Simulation summary

* (100) RuSrSb$_2$ surface (P4/nmm), 10.9 Å thin film: PBEsol density of states within about 0.2 eV of the Fermi level 0.872 states/eV per atom